1. MgCp2 adsorbed on bare Si(100), with buckled dimers (p(2×2)), molecular adsorbate, areal density 0.85 nm⁻²: r²SCAN+rVV10 (remark: partly dissociated, with a bond stretched by over 18%) shortest interfacial Mg-Si bond, adsorbate Mg to substrate Si 2.72 Å, shortest interfacial C-Si bond, adsorbate C to substrate Si 2.04 Å, largest change in Mg-C bond length on adsorption 1.037 Å, largest adsorption-induced change in C-C bond length -0.053 Å, largest change in C-H bond length on adsorption 0.014 Å